Computed values

O-vacancy–2H complex near the interface of an amorphous HfO₂ overlayer on monolayer MoS₂, 1.1 Å into the amorphous HfO2 from interface 1 by r2SCAN+rVV10 (remark: one site in one model; the defect moves or rebonds away from this site; a lower structure may be missing; not checked against measurements) → binding energy (positive if bound) relative to 2 separate atoms of interstitial H 5.4 Å into the amorphous HfO2 (Fermi level at the CBM of monolayer MoS2) -1.12 eV